According to GGA-PBE, the point defect Va_In[0] in AsIn4N3 (#215) (32-atom cell, μ_i = μ_i(pure element)) has a formation energy of 1.62 eV.